First-principles data

MgMo2O4 (space group Fd-3m), (100) slab, outermost layer a half layer of Mo2O4, subsurface Mg | r²SCAN+U | on-site magnetic moment μ of the outermost Mo atoms: 0.66 Bohr magnetons
monoclinic HfO2 (space group P21/c), Lu on Hf's site next to Sn on Hf's site | HSE06 hybrid DFT | binding energy Eb (> 0 is attractive) for Fermi level at the host's own trapped hole's level: 0.12 eV | binding energy Eb (> 0 is attractive) for Fermi level in the middle of the gap: 0.06 eV | binding energy Eb (> 0 is attractive) for Fermi level at the conduction band minimum: -0.35 eV | binding energy Eb (> 0 is attractive) for neutral pair from neutral constituents: 0.14 eV